crystal & case & method & remark & electronic free energy relative to AbA BaB stacking with 3×10¹³ holes per cm² [meV per unit cell] & electronic free energy relative to AbA BaB stacking with 1×10¹³ holes per cm² [meV per unit cell] & electronic free energy relative to AbA BaB stacking with 0.3×10¹³ holes per cm² [meV per unit cell] & electronic free energy relative to AbA BaB stacking with no carriers [meV per unit cell] & electronic free energy relative to AbA BaB stacking with 0.3×10¹³ electrons per cm² [meV per unit cell] & electronic free energy relative to AbA BaB stacking with 1×10¹³ electrons per cm² [meV per unit cell] \\
\hline
an antiparallel bilayer of MoSe2 on WSe2 midway between AbA BaB and AbA CbC stacking & sites lettered from the bottom, anions in capitals, strained to a common lattice, doped by two symmetric gates, carriers at 300 K, atoms held fixed & r2SCAN+rVV10 & not checked against measurements & 23.98 & 23.48 & 23.23 & 23.11 & 23.11 & 23.14 \\